At the r2SCAN level, B2 MgSc [Pm-3m, no. 221] shows a volume of 23.3 Å³ per atom. According to LDA, Cs2NaYCl6 (dicesium sodium yttrium hexachloride) [Fm-3m, no. 225] has a computed smallest direct gap of 4.906 eV. At the r2SCAN level, bcc elemental potassium shows a resistivity at 300 K of 3.4 μΩ cm. Experimentally, it has a resistivity of 6.15 μΩ cm (DC). According to PBEsol, NbZrN2 [P4/nmm, no. 129] has a density of states within about 0.2 eV of the Fermi level of 0.375 states/eV per atom, a shear modulus (Hill average) of 148.3 GPa, a Young's modulus (Hill average) of 380.9 GPa, an elastic constant C11 of 524.0 GPa, an elastic constant C12 of 260.4 GPa and an elastic constant C13 of 108.7 GPa.